The (010) surface of BaCu₂Ga₅ in Immm (film thickness 10.6 Å) was studied in PBEsol, where its specific surface energy equals 1.01 J m⁻². The (110) surface of ZrTaIr₂ in P4/mmm (film thickness 6.3 Å) was studied in optB88-vdW (remark: doubtful: it includes the strain energy of another functional's geometry), where its specific surface energy equals 2.52 J m⁻². A neutral nickel-on-niobium antisite (14-fold site) in Nb₃Ni₂ in I4/mmm (supercell of 25 atoms) was studied in r2SCAN, where its density of electronic states g(E) within roughly 0.4 eV on either side of the Fermi level equals 0.966 states/eV per atom. Substitutional phosphorus on the arsenic site in Ga₄N₃As in Pm (1 in every 4 substituted) was studied in r2SCAN+rVV10, where its calculated HOMO-LUMO gap equals 0.000 eV. The (100) surface of CaAg₃In in I4mm (film thickness 10.3 Å) was studied in N12, where its density of electronic states g(E) within roughly 0.2 eV on either side of the Fermi level equals 0.523 states/eV per atom. Within PBEsol, the (110) surface of L10 CoNi (film thickness 5.1 Å) is found to have a specific surface energy of 2.87 J m⁻². A neutral yttrium-on-indium antisite in Y₂InP in R3̄m (28-atom simulation cell, with respect to the elemental phases) was studied in PBEsol, where its energy of formation equals 1.72 eV. Within HSE06, a (11-20) film of BaAg₂Al (slab thickness of about 11 Å, surface indexed in the ordered cell) is found to have a calculated VBM–CBM gap of 0.00 eV. A sheet of Mn2NiO8 in P-3 (3 layers) was studied in LDA+U, where its largest local spin magnetic moment μ_spin equals 1.658 μ_B. The (112̄0) surface of CoAg₃Al₃ in R3m (film thickness 5.7 Å) was studied in r2SCAN (remark: doubtful: the cells may differ in a second way, such as a distortion that only some of them made, so their differences needn't come from the stated change), where its mean NN distance equals 2.571 Å. Sr₃Sn₂O₇ in Cmcm was studied in DD-PBE0, where its calculated widest gap in the density of states around E_F equals 4.982 eV and its calculated HOMO-LUMO gap equals 4.982 eV. A sheet of NbSiSe in P4/nmm (3-layer) was studied in r2SCAN+D3(BJ), where its density of electronic states g(E) within roughly 0.2 eV on either side of the Fermi level equals 0.384 states/eV per atom. Within HSE06, substitutional tungsten on the hafnium site (site 3 of 3) in Hf₃Ti₃C₂N₄ in P3m1 (1 in every 12 substituted) is found to have a density of electronic states g(E) within roughly 0.4 eV on either side of the Fermi level of 0.256 states/eV per atom. Within PBEsol, a neutral indium-on-gallium antisite (site 6 of 6) in InGa₃Sb₄ in R3m (supercell of 48 atoms) is found to have a calculated HOMO-LUMO gap of 0.000 eV. Na substituting for Ca in CaYSe2 in P4/mmm (1 in 8) was studied in r2SCAN, where its substitutional energy equals 0.63 eV. MgAuCu₂ in I4/mmm was studied in LDA (remark: doubtful: it includes the strain energy of another functional's geometry), where its ΔE_f equals -0.22 eV/atom.